{"formula": "amorphous InGaZnO4 surface at a coverage of 6.9 OH per nm²", "case": "Cl atom (in a molecule with no bond to the surface; accepting 2 H bonds from O) of intact adsorbed SiMe3Cl, θ = 0.86 nm⁻²", "xc": "r2SCAN ΔSCF on r2SCAN+rVV10 geometries", "remark": "not checked against measurements; one small patch, and a learned potential made the glass; the surface is metastable, as it has a lower form; partly dissociated, with a bond stretched by over 18%; at best metastable, as a reacted form is lower", "Cl 2p3/2 CLS w.r.t. the Si-bound Cl site of gas-phase TMSCl [eV]": -2.92, "initial-state part of the Cl 2p3/2 shift (relative to Cl bonded to Si in gaseous SiMe3Cl) [eV]": -1.53, "final-state (screening) part of the Cl 2p3/2 shift (relative to Cl bonded to Si in gaseous SiMe3Cl) [eV]": -1.39}
{"formula": "bare, unpassivated (110) RuAl", "case": "Cl atom (bonded to B, and to Ru of the surface; one of 2 alike) of intact adsorbed BCl3, θ = 1.00 nm⁻²", "xc": "PBEsol ΔSCF on r2SCAN+rVV10 geometries", "remark": "not checked against measurements; at best metastable, as a reacted form is lower", "Cl 2p3/2 binding energy plus the adsorbate-free surface's work function minus the 2p3/2 binding energy of Cl bonded to B in gaseous BCl3 [eV]": -1.41}
{"formula": "(101) face of alpha-cristobalite SiO2 carrying 4.9 hydroxyls per square nanometre as single silanols", "case": "Cl atom (in Cl4Si2; bonded to Si; one of 4 alike) of the adsorbed product of the step O-Si(SiCl3)Cl2* + H → O-Si(SiCl3)Cl* + HCl (earlier: Si2Cl6 binds at O-H and loses Cl as HCl; SiCl3 = trichlorosilyl), θ = 0.61 nm⁻²", "xc": "r2SCAN ΔSCF on r2SCAN+rVV10 geometries", "remark": "not checked against measurements; the product may have lower forms", "ΔBE(Cl 2p3/2) vs. Cl bonded to Si in Si2Cl6(g) [eV]": -0.67, "initial-state Cl 2p3/2 chemical shift referenced to Si-bonded Cl in the free Si2Cl6 molecule [eV]": -0.14, "Cl 2p3/2 core-level shift minus its initial-state part, relative to Cl bonded to Si in gas-phase Si2Cl6 [eV]": -0.53}
{"formula": "(2×2)-O_hcp/Ru(0001) at θ_O = 0.25", "case": "Cl atom (in Cl3Hf; bonded to Hf) of the adsorbed product of the step HfCl4 → HfCl3* + Cl*, θ = 0.99 nm⁻²", "xc": "RPBE ΔSCF on r2SCAN+rVV10 geometries", "remark": "not checked against measurements; the product may have lower forms", "Cl 2p3/2 binding energy plus the adsorbate-free surface's work function minus the 2p3/2 binding energy of Cl bonded to Hf in gaseous HfCl4 [eV]": -2.82}
{"formula": "(-111)-oriented monoclinic HfO2 after surface hydroxylation (2.3 × 10¹⁴ terminal and 2.3 × 10¹⁴ bridging OH groups/cm²)", "case": "Cl atom (in Cl5Si2; bonded to Si, and to Hf of the surface; one of 2 alike) of reacted Si2Cl6 (split into Cl5Si2 (on Hf and O) and Cl (on Hf)), θ = 0.76 nm⁻²", "xc": "HSE06 ΔSCF on r2SCAN+rVV10 geometries", "remark": "not checked against measurements; other products may be lower", "ΔBE(Cl 2p3/2) vs. Cl bonded to Si in Si2Cl6(g) [eV]": -1.61}
{"formula": "bare (110)-oriented tungsten surface", "case": "Cl atom (in Cl2Si; bonded to Si) of reacted Si2Cl6 (split into ClSi (on W), Cl2Si (on W) and 3 × Cl (on W)), θ = 0.88 nm⁻²", "xc": "RPBE ΔSCF on r2SCAN+rVV10 geometries", "remark": "not checked against measurements; other products may be lower", "Cl 2p3/2 binding energy plus the adsorbate-free surface's work function minus the 2p3/2 binding energy of Cl bonded to Si in gaseous Si2Cl6 [eV]": -2.76}
{"formula": "bare (110)-oriented molybdenum surface", "case": "Cl atom (in Cl2Ti; bonded to Ti, and to 3 Mo of the surface) of the adsorbed product of the step TiCl3* → TiCl2* + Cl* (earlier: TiCl4 dissociates at its bond to Cl), θ = 0.89 nm⁻²", "xc": "RPBE ΔSCF on r2SCAN+rVV10 geometries", "remark": "not checked against measurements; the product may have lower forms", "Cl 2p3/2 binding energy plus the adsorbate-free surface's work function minus the 2p3/2 binding energy of Cl bonded to Ti in gaseous TiCl4 [eV]": -1.61}
{"formula": "bare (111)-oriented iridium surface", "case": "Cl atom (bonded to 3 Ir of the surface) of reacted SnCl4 (split into Cl3Sn (on Ir) and Cl (on Ir)), θ = 0.98 nm⁻²", "xc": "RPBE ΔSCF on r2SCAN+rVV10 geometries", "remark": "not checked against measurements; other products may be lower", "Cl 2p3/2 binding energy plus the adsorbate-free surface's work function minus the 2p3/2 binding energy of Cl bonded to Sn in gaseous SnCl4 [eV]": -2.01}